Calculated properties

At the DFT (PBEsol) level, Cu3Sn in P63/mmc (remark: doubtful: it includes the strain energy of another functional's geometry) shows an E$_{f}$ of -0.02 eV per atom. In experiments on Cu3Sn (orthorhombic Cu3Ti type, Pmmn), the formation enthalpy is -32.8 kJ/mol, or -0.085 eV/atom. According to DFT (PBEsol), GeSi2O6 in C222 has an E$_{f}$ of -2.35 eV per atom. At the DFT (PBEsol) level, In$_{3}$PAsSb in P3m1, no. 156 shows an E$_{f}$ of -0.12 eV per atom. At the DFT (PBEsol) level, the Pt-Sn compound Pt$_{2}$Sn$_{3}$ in P6$_{3}$/mmc, no. 194 shows an E$_{f}$ of -0.54 eV per atom. At the PET-OMat-S+D3(BJ) (machine-learned potential) level, Rb2ClI in P4/mmm shows an E$_{f}$ of -1.94 eV per atom. At the MS2 level, Ga$_{4}$AlP$_{5}$ (gallium aluminum phosphide) in Imm2, no. 44 (remark: doubtful: it includes the strain energy of another functional's geometry) shows an E$_{f}$ of -0.50 eV per atom. According to DFT (PBEsol), HfZr$_{3}$O$_{8}$ (hafnium zirconium oxide) in P1, no. 1 has an E$_{f}$ of -3.58 eV per atom. At the DFT (PBE) level, aluminium niobate in Pbcn, no. 60 (remark: doubtful: it includes the strain energy of another functional's geometry) shows an E$_{f}$ of -2.76 eV per atom. According to SevenNet-l3i5 (machine-learned potential), HfSnSe4 in P2/m (remark: doubtful: it includes the strain energy of another functional's geometry) has an E$_{f}$ of -0.82 eV per atom. According to MS2, AlInI6O18 in P3 (remark: doubtful: it includes the strain energy of another functional's geometry) has an E$_{f}$ of -0.87 eV per atom. According to DFT-LDA, the Zr-Sc-Ag-Hg compound ZrScAg$_{3}$Hg$_{3}$ in Pm, no. 6 (remark: doubtful: it includes the strain energy of another functional's geometry) has an E$_{f}$ of -0.25 eV per atom. According to DFT-LDA, TiSn$_{3}$S$_{4}$Se$_{4}$ in R3m, no. 160 has an E$_{f}$ of -0.58 eV per atom.